Computed values

When the (001) rock-salt scandium nitride surface (18.0 Å thin film) is calculated with DFT-PBEsol, the calculated band-gap energy is 0.00 eV. Experimentally, bulk ScN (Fm-3m) has a band gap of 0.9 eV.

When Ca4Sb2Se (P-6m2, #187) is calculated with DFT-PBEsol, the calculated band-gap energy is 1.06 eV.

We ran PBE0 on diamond-cubic germanium and found that its calculated band-gap energy is 0.88 eV.

When the (11-20) Be2BiI surface (P3m1, #156) (10.3 Å thin film) is calculated with HSE06+D3(BJ) (remark: doubtful: the cells may differ in a second way, such as a distortion that only some of them made, so their differences needn't come from the stated change), the calculated band-gap energy is 1.74 eV.

We ran HSE06@PBE on the (100) surface of RbNaLi2O2 (Pmn21) (6.9 Å film) and found that its calculated band-gap energy is 2.81 eV.

When the (100) ordered Ga0.6Al0.4As surface (Imm2, #44) (8.1 Å thin film) is calculated with HSE06@PBE, the calculated band-gap energy is 1.75 eV. Measurements on Ga0.6Al0.4As (alloy, F-43m) find a band gap of 1.92 eV (film, 296 K, band-edge photoluminescence peak energy, composition by AES).

When the (11-20) surface of Al2CO (P-6m2) (6.9 Å film) is calculated with DFT-r2SCAN, the calculated band-gap energy is 2.64 eV.

We ran DFT-PBEsol on the (001) Nb2W5 surface (C2/m, #12) (5.2 Å thin film) and found that its calculated band-gap energy is 0.00 eV.

When the (010) surface of Cd2Zn2Se3Te (Cm) (6.3 Å film) is calculated with DFT-r2SCAN, the calculated band-gap energy is 2.26 eV.

We ran DFT-PBE on the (11-20) surface of Na2PtC2 (P-3m1) (6.8 Å film) (remark: doubtful: the gap is so narrow that the bands may be crossed or inverted) and found that its calculated band-gap energy is 0.08 eV.

When CsCl-type CsBr (Pm-3m) is calculated with DFT-PBEsol, the calculated band-gap energy is 4.45 eV. In the lab, CsBr (Pm-3m) shows a band gap of 7.3 eV (CsCl type, mostly low-temperature values).

When ordered Ta0.75Nb0.25S2 (P-3m1, #164) is calculated with DFT-r2SCAN, the calculated band-gap energy is 0.00 eV.